α-cristobalite SiO2(101) with 4.9 single silanols per nm², reaction O-SiH2(NHtBu)* + NH2 → O-SiH(NHtBu)* + NH3 (hydrogen abstraction by a radical; following O-H* + SiH2(NHtBu)2 → O-SiH2(NHtBu)* + tBuNH2; the grafted Si is bonded to one O of the surface), 1.63 nm² cell by r2SCAN+rVV10 (remark: charges from the smooth valence density) -> Bader charge QB (reacting Si, TS) 2.79 e, Bader charge QB (reacting H, TS) -0.45 e, Bader charge QB (reacting N, TS) -0.93 e